Calculated properties

- Sr2Zn4InSi3 (space group P-4m2): r2SCAN intraband plasma frequency 4.27 eV, rms band velocity at the Fermi level 8.48 ×10⁵ m/s, resistivity–mean free path product (ρλ) 26.2 ×10⁻¹⁶ Ω m², lowest free-carrier plasma energy 1.31 eV, maximum Drude plasma frequency 5.14 eV, resistivity–mean free path product along the best axis 18.4 ×10⁻¹⁶ Ω m²
- Y6Ge2As3Se (space group C2/m): r2SCAN intraband plasma frequency 2.50 eV, rms band velocity at the Fermi level 4.47 ×10⁵ m/s, resistivity–mean free path product (ρλ) 38.1 ×10⁻¹⁶ Ω m², lowest free-carrier plasma energy 1.95 eV, maximum Drude plasma frequency 3.26 eV, resistivity–mean free path product along the best axis 22.6 ×10⁻¹⁶ Ω m²